reaction SiCl₂(thf)(g) + e⁻ → SiCl(thf)⁻(g, loosely bound fragments) + Cl(g), thf: tetrahydrofuran
functional: B2GP-PLYP-D3(BJ)//ωB97X-D3(BJ)
remark: not checked against measurements
thermochemical threshold at 0 K: 3.74 eV

La/Ti co-doped ZrO₂ (12.5/6.25 cat.%, antipolar o-phase, Pbca) with 3.12% of its O sites vacant for charge balance, zero stress, one Zr₂₆La₄Ti₂O₆₂ special quasirandom structure (SQS)
functional: HSE06 on r2SCAN+rVV10 geometries
remark: not checked against measurements; the polar phase is strongly distorted
energy referenced to the polar Pca21 structure: -14.2 meV per formula unit